DFT results

1. third transition state in the aqueous cleavage of the Si-O bond of SiF3-OSO2OH (a cluster model of SiO2 in sulfuric acid) by H3PO4, 3 further explicit waters, etchant at 1 mol/L, associative path; at this point: Si-O breaks and H transfer: B3LYP-D4/C-PCM Si–O distance to the leaving group 1.935 angstrom, imag. freq. (abs. value) 418 cm⁻¹
2. a Si dangling bond (backed by three N) with P in place of the Si near the interface of Si3N4 on the polar faces of GaN, 1.0 Å into the amorphous Si3N4 from interface 2, the N face, (000-1), of GaN against Si3N4: TASK (remark: one site in one model; a metastable level in HSE06; the glass itself may hold the carrier; a nearby site is lower; a lower state of another sort isn't counted; the same calculation in HSE06 missed its lab check) thermodynamic charge transition level ε(+2/+1) referenced to the GaN valence band maximum 0.76 eV
3. Al3Hf (space group I4/mmm), off-center Cl on Hf's site, D022 structure: DFT-PBEsol (remark: not checked against measurements) E$_f$ − E$_f$,min for Cl sites, Al-rich limit bounded by zero native defect formation energy 0.00 eV, E$_f$ − E$_f$,min for Cl sites, Hf-rich limit bounded by zero native defect formation energy 2.49 eV, formation energy relative to the most stable Cl site, at the midpoint of the chemical potential range 1.02 eV
4. gaseous Mo(SiMe3)F5, name: pentafluoro(trimethylsilyl)molybdenum: PBE0-D3(BJ)//ωB97X-D3(BJ) (remark: not checked against measurements; lacks the spin-orbit correction) E(neutral) − E(anion) at the optimised anion geometry (weakly bound fragments) 3.40 eV